Simulation summary

Ho2CdS4 [Fd-3m] | DFT (r2SCAN) | formation energy -1.96 eV/atom
Ba<sub>4</sub>MgAg<sub>3</sub>(001) slab [Pmm2] | DFT (r2SCAN) | surface energy 0.30 J/m2
Ti<sub>4</sub>AgC<sub>3</sub> [P6<sub>3</sub>/mmc], substrate: Cu(111) | DFT (r2SCAN) | strain at the best simple match to Cu(111) 17.6 % | strain at the best match to Cu(111) that keeps its symmetry 4.9 % | strain at the best simple match to Cu(111) that keeps its symmetry 17.6 % | smallest cell that fits Cu(111) within 2% 72 Å²
L21 Fe<sub>2</sub>CrAl(110) slab | DFT (r2SCAN) | surface energy 2.20 J/m2